First-principles data

[HSE06] potassium samarium terbium telluride (K3SmTb2Te6) [C2/m, monoclinic] (remark: 4f levels left out): calculated band gap = 1.88 eV